Computed values

LDA run on MgV2O6 in C2/m, P substituting for O (5-fold site), 1 in 36 finished: net spin moment of the cell = 0.996 μB, largest spin moment on one atom = 0.738 μB
LDA run on AlBNP in No. 156, Si substituting for B, site fraction 1/9 (remark: doubtful) finished: net spin moment of the cell = 0.001 μB, largest spin moment on one atom = 0.000 μB
rMS-RPBEl run on Cs2LiTlCl6 in Fm-3m, neutral Cs vacancy, 30-atom cell (remark: doubtful) finished: net spin moment of the cell = 0.992 μB
WC run on stannite CdCu2SiTe4, Ta substituting for Cd, Ta doping level: 20% (remark: doubtful: the moment doesn't fit the electron count, so bands are partly filled on this k-mesh) finished: net spin moment of the cell = 0.500 μB, largest spin moment on one atom = 0.239 μB